At the PBEsol level, In$_4$N$_2$PAs (P3m1) shows a mean atomic volume of 20.7 Å³/atom.